First-principles data

We ran MACE-MPA-0 (machine-learned potential) on Mn3TeO6 (R-3) (+0.5% uniaxial strain along [11-20]) and found that its elastic strain energy is 0.132 meV per atom and its σ (uniaxial, tension positive) is 0.662 GPa.

We ran PET-MAD-S 1.6 (machine-learned potential) on In4GaAlN6 (Cm) (under uniaxial strain of -1.2% in the [100] direction) and found that its elastic strain energy is 1.354 meV per atom and its σ (uniaxial, tension positive) is -2.500 GPa.